DFT (r2SCAN) run on HfSiO₄ [I4₁/amd], antimony hopping between interstitial positions, path: the lowest for long-range travel along one line, charge +3 (remark: a rival form or path lies close; not checked against measurements) finished: lowest principal value of the saddle's elastic dipole less the ground state's orientation average (positive if it expands the crystal) = -6.9 eV, middle principal value of the saddle's elastic dipole less the ground state's orientation average (positive if it expands the crystal) = -5.7 eV, highest principal value of the saddle's elastic dipole less the ground state's orientation average (positive if it expands the crystal) = 0.0 eV
DFT (r2SCAN) run on cubic GaP, germanium hopping between interstitial positions, path: the lowest for long-range travel, charge 0 (remark: a rival form or path lies close; not checked against measurements) finished: lowest principal value of the saddle's elastic dipole less the ground state's orientation average (positive if it expands the crystal) = -7.0 eV, middle principal value of the saddle's elastic dipole less the ground state's orientation average (positive if it expands the crystal) = -1.7 eV, highest principal value of the saddle's elastic dipole less the ground state's orientation average (positive if it expands the crystal) = 9.2 eV
DFT (PBEsol) run on CaF2 [Fm-3m], Be migration by the interstitial mechanism, path: the lowest for long-range travel, charge +2 (remark: a rival form or path lies close; not checked against measurements) finished: lowest principal value of the saddle's elastic dipole less the ground state's orientation average (positive if it expands the crystal) = -3.7 eV, middle principal value of the saddle's elastic dipole less the ground state's orientation average (positive if it expands the crystal) = 0.6 eV, highest principal value of the saddle's elastic dipole less the ground state's orientation average (positive if it expands the crystal) = 3.3 eV
DFT (r2SCAN) run on rutile GeO₂ [P4₂/mnm], iron hopping between interstitial positions, path: the lowest for long-range travel along one line, charge +2 (remark: a change of spin could lower the barrier; the supercell may bias an open shell's anisotropy; not checked against measurements) finished: lowest principal value of the saddle's elastic dipole less the ground state's orientation average (positive if it expands the crystal) = 1.4 eV, middle principal value of the saddle's elastic dipole less the ground state's orientation average (positive if it expands the crystal) = 5.1 eV, highest principal value of the saddle's elastic dipole less the ground state's orientation average (positive if it expands the crystal) = 5.1 eV
DFT (r2SCAN) run on rhombohedral LaAlO₃ [R3̄c], manganese hopping between interstitial positions, path: the lowest for long-range travel, charge +2 (remark: rough, as the host's stress is far from linear; a rival form or path lies close; the supercell may bias an open shell's anisotropy; not checked against measurements) finished: lowest principal value of the saddle's elastic dipole less the ground state's orientation average (positive if it expands the crystal) = -7.7 eV, middle principal value of the saddle's elastic dipole less the ground state's orientation average (positive if it expands the crystal) = -3.7 eV, highest principal value of the saddle's elastic dipole less the ground state's orientation average (positive if it expands the crystal) = 22.6 eV
hybrid DFT (HSE06) run on zinc-blende AlAs [F4̄3m], silver hopping between interstitial positions, path: the lowest for long-range travel, charge +1 (remark: a rival form or path lies close; not checked against measurements) finished: lowest principal value of the saddle's elastic dipole less the ground state's orientation average (positive if it expands the crystal) = -0.3 eV, middle principal value of the saddle's elastic dipole less the ground state's orientation average (positive if it expands the crystal) = 3.3 eV, highest principal value of the saddle's elastic dipole less the ground state's orientation average (positive if it expands the crystal) = 3.3 eV
DFT (r2SCAN) run on ZB InP, indium-vacancy-assisted migration of indium-site zirconium, path: the lowest for long-range travel, charge -2 (remark: this method missed its lab check) finished: lowest principal value of the saddle's elastic dipole less the ground state's orientation average (positive if it expands the crystal) = -3.5 eV, middle principal value of the saddle's elastic dipole less the ground state's orientation average (positive if it expands the crystal) = 0.7 eV, highest principal value of the saddle's elastic dipole less the ground state's orientation average (positive if it expands the crystal) = 4.2 eV
hybrid DFT (HSE06) run on BN [F-43m], Br migration by the interstitial mechanism, path: the lowest for long-range travel, charge +1 (remark: not checked against measurements) finished: lowest principal value of the saddle's elastic dipole less the ground state's orientation average (positive if it expands the crystal) = -21.4 eV, middle principal value of the saddle's elastic dipole less the ground state's orientation average (positive if it expands the crystal) = 0.3 eV, highest principal value of the saddle's elastic dipole less the ground state's orientation average (positive if it expands the crystal) = 25.5 eV
hybrid DFT (HSE06) run on cubic Sc2O3 [Ia-3], Ca migration by the vacancy mechanism, path: the lowest for long-range travel, on Sc's site, paired with a vacancy of Sc, charge -4 (remark: the pair may not be bound; a rival form or path lies close; not checked against measurements) finished: lowest principal value of the saddle's elastic dipole less the ground state's orientation average (positive if it expands the crystal) = -7.8 eV, middle principal value of the saddle's elastic dipole less the ground state's orientation average (positive if it expands the crystal) = 4.5 eV, highest principal value of the saddle's elastic dipole less the ground state's orientation average (positive if it expands the crystal) = 6.6 eV
DFT (r2SCAN) run on zinc-blende GaAs [F-43m], Br migration by the interstitial mechanism, path: the lowest for long-range travel, charge +1 (remark: this method missed its lab check) finished: lowest principal value of the saddle's elastic dipole less the ground state's orientation average (positive if it expands the crystal) = -0.7 eV, middle principal value of the saddle's elastic dipole less the ground state's orientation average (positive if it expands the crystal) = -0.1 eV, highest principal value of the saddle's elastic dipole less the ground state's orientation average (positive if it expands the crystal) = 7.3 eV
DFT (r2SCAN) run on θ-Al₂O₃, zirconium hopping between interstitial positions, path: the lowest for long-range travel along one line, charge +2 (remark: a rival form or path lies close; not checked against measurements) finished: lowest principal value of the saddle's elastic dipole less the ground state's orientation average (positive if it expands the crystal) = -11.5 eV, middle principal value of the saddle's elastic dipole less the ground state's orientation average (positive if it expands the crystal) = -5.8 eV, highest principal value of the saddle's elastic dipole less the ground state's orientation average (positive if it expands the crystal) = 11.3 eV
DFT (PBEsol) run on wurtzite BeO [P63mc], Mg migration by the vacancy mechanism, path: the lowest for long-range travel within one plane, on Be's site, paired with a vacancy of Be, charge -2 (remark: a rival form or path lies close; not checked against measurements) finished: lowest principal value of the saddle's elastic dipole less the ground state's orientation average (positive if it expands the crystal) = -6.1 eV, middle principal value of the saddle's elastic dipole less the ground state's orientation average (positive if it expands the crystal) = 0.3 eV, highest principal value of the saddle's elastic dipole less the ground state's orientation average (positive if it expands the crystal) = 4.8 eV